DFT results

α-gallium nitride, defect pair of cadmium incorporated on the gallium sublattice and the fluorine interstitial (Cd_Ga–F_i), charge -1, C1 but nearly Cs symmetry, local vibrational mode: the 7th highest of 8, in a phonon gap; DFT-r2SCAN (remark: its lab check passed, but had no case like this); isotopic shift in harmonic frequency on replacing ¹⁴N with ¹⁵N at a site 2.27 Å from the defect's F -5.4 cm-1
bare θ-TaN(0001), ending in Ta, Cl atom (bonded to 3 Ta of the surface) of reacted MoO2Cl2 (split into ClMo (on Ta), 2 × O (on Ta) and Cl (on Ta)), coverage 1.12 per nm²; r2SCAN ΔSCF on r2SCAN+rVV10 geometries (remark: its lab check passed, but had no case like this; the surface is metastable, as it has a lower form; other products may be lower); binding energy of the Cl 2p3/2 photoemission line (zero at the Fermi level, calibrated using one measured line) 200.07 eV